- HfZrSnS₆ (P3m1): HSE06@PBE calculated minimum direct band gap 2.553 eV